Simulation summary

Cd2SeTe in P3m1, trigonal; GGA-PBEsol; atomic volume: 30.9 A^3/atom
trigonal Se, -2.25% uniaxial strain along [11-20], other dimensions held; revPBE+D3; conduction-band effective mass: 0.11 mₑ